Simulation summary

* Ta3Nb2VN6 (P3, trigonal), neutral Nb-site vacancy (3-fold site), 36-atom host supercell, chemical potentials taken from the elemental phases: GGA-PBE formation energy 4.54 eV
* NbW2MoSe8 (Pmm2, orthorhombic), neutral Se-on-W antisite defect (site 2 of 2), 24-atom host supercell, chemical potentials taken from the elemental phases: rSCAN (remark: doubtful: it includes the strain energy of another functional's geometry) formation energy 5.45 eV
* Sc3Al2InN6 (C2/m, monoclinic): DFT-LDA avg. distance from In to its 6 NNs 2.236 Å, avg. distance from Al to its 6 NNs 2.108 Å
* ordered PbS0.5Se0.5(110) (P2/m, monoclinic), 7.4 Å thick film: GGA-PBEsol E_surf 0.44 J m⁻²